Calculations on ordered Sr0.5Ca0.5LaPd2As2 (C2/m, no. 12) with PBEsol yield a B0 of 85 GPa.